Simulation summary

## free-standing (011) slab of antipolar orthorhombic (Pbca) Hf0.5Zr0.5O2 with 8 cation layers, orientation given in the axes of a 10.0 × 5.2 × 5.1 Å cell, Hf planes alternating with Zr planes, 3 H2O per surface, in-plane cell area 73 Å²
PBEsol on r2SCAN+rVV10 geometries results
remark: not checked against measurements; sensitive to the arrangement of H
absolute electrostatic potential energy difference between the vacuum regions on either side of the slab: 0.10 eV

## free-standing HfO2(111) (cubic P-43m parent phase, thickness of 5 cation layers), 4 H2O adsorbed on each surface per 44 Å² cell
PBEsol on r2SCAN+rVV10 geometries results
remark: not checked against measurements; the film left that phase as it relaxed, and what it became depends on the search; some molecules are loosely bound and turn easily; sensitive to the arrangement of H
absolute electrostatic potential energy difference between the vacuum regions on either side of the slab: 3.19 eV